Experiment gives unstrained AgAlO2 (β, cristobalite type) a band gap of 2.95 eV. With r2SCAN0, we obtain for silver aluminum oxide (AgAlO₂) (P6₃/mmc) (strained +6.75% in shear between [0001] and [11-20]) (remark: doubtful: the k-points may have missed a band edge, or a crossing of bands) a calculated band-gap energy of 3.9 eV. With r2SCAN+SOC, we obtain for SnHfMoS₆ (P3m1) (at 4 GPa) a calculated band-gap energy of 0.0 eV. Calculations on ZrTeFI (R3m) (on the lattice of ZrTeHI) with LDA yield a calculated band-gap energy of 0.0 eV. Calculations on Sn4TeS7 (P3m1) (+3% biaxial strain in the (0001) plane) with HSE06+D3(BJ) yield a calculated band-gap energy of 1.6 eV. Calculations on Ta₂WVS₈ (Imm2) (at 1 GPa) with TM yield a calculated band-gap energy of 0.0 eV. With HSE06, we obtain for ordered K₀.₂₅Cs₀.₇₅I (Cmmm) (with the lattice vectors of KTl₃I₄) a calculated band-gap energy of 5.1 eV. With LDA, we obtain for tetraiodomethane (CI₄) (I-42m) a calculated band-gap energy of 0.5 eV. With AM05, we obtain for AgLiAl₂Te₄ (I-4) a calculated band-gap energy of 1.9 eV. Calculations on Hf7Ni6 (R-3m) with HSE06 yield a calculated band-gap energy of 0.0 eV. Calculations on rhombohedral BaBiO3 (R-3) (-3% uniaxial strain along [0001]) with AM05 yield a calculated band-gap energy of 0.4 eV. In the lab, unstrained Cu2ZnSiS4 (orthorhombic, wurtzite-derived, Pmn21) shows a band gap of 3.25 eV. With LDA, we obtain for wurtzite-stannite CZSiS (ε_[001] = -0.75%, uniaxial) a calculated band-gap energy of 1.3 eV. Calculations on Nb₃PdO₈ (Cm) (with the lattice vectors of Nb₃NiO₈) with HSE06 yield a calculated band-gap energy of 0.0 eV. Calculations on HfO3 (Cmcm) (+1% biaxial strain in the (010) plane) with optB88-vdW yield a calculated band-gap energy of 2.9 eV. Calculations on Ba₆HfSn₃O₁₄ (Amm2) with HSE06 yield a calculated band-gap energy of 4.4 eV. With HSE06, we obtain for Pb₂Cd₂SSe₃ (P3m1) a calculated band-gap energy of 1.6 eV. Calculations on In2S2Se (R-3m) with HSE03 yield a calculated band-gap energy of 1.0 eV. With r2SCAN, we obtain for WAs (Pnma) a calculated band-gap energy of 0.0 eV. Calculations on V₂Mn₄GeSi (P4/mmm) (P4/mmm ordered phase, 33% dissimilar pairs) with HISS yield a calculated band-gap energy of 0.0 eV. With PBEsol+DMFT, we obtain for CrC₂ (P6/mmm) (remark: not the ground state) a calculated band-gap energy of 0.0 eV. With WC, we obtain for InAl2NAsP (Pm) a calculated band-gap energy of 0.0 eV. With HSEsol, we obtain for UIrAl (P-62m) a calculated band-gap energy of 0.0 eV. With LDA, we obtain for Zr₃Pd₃Al₂Ga (Ama2) a calculated band-gap energy of 0.0 eV. With r2SCAN, we obtain for Sc4Sb2PS (P4/mmm) (on the lattice of Sc4Sb2PSe) a calculated band-gap energy of 0.0 eV. With r2SCAN+D3(BJ), we obtain for AsAl₄B₃N₈ (P3m1) a calculated band-gap energy of 0.8 eV. With HSE06+D3(BJ), we obtain for C₄H₄TlI₃N₂ (P-1) a calculated band-gap energy of 2.9 eV. With r2SCAN+D3(BJ), we obtain for C14H14Cl2N2OCd (P-1) a calculated band-gap energy of 2.1 eV. With r2SCAN0, we obtain for CsRbPtH4 (I-4m2) (+1% uniaxial strain along [100]) a calculated band-gap energy of 4.4 eV. With WC, we obtain for FeCo₂Ge (P4/mmm) a calculated band-gap energy of 0.0 eV. Calculations on Mg₅PbSSe₅ (R3) (with the lattice vectors of Mg₅HgSSe₅) with HSE06 yield a calculated band-gap energy of 2.3 eV. With r2SCAN, we obtain for Mg₃Hg₂STe₄ (R3m) (+3% uniaxial deformation along [1-100], cell otherwise fixed) a calculated band-gap energy of 0.7 eV. Measurements on Lu2O3 (cubic, Ia-3) find a band gap of 5.8 eV. Calculations on lutetium(III) oxide (Lu₂O₃) (R-3c) with M06-SX yield a calculated band-gap energy of 5.9 eV. With GLLB-SC, we obtain for Ge₂O₃H₂ (R-3) a calculated band-gap energy of 8.0 eV.